YBr [P$\bar{3}$m1, #164], 2D sheet, number of layers: 2 by rVV10 → work function 4.8 eV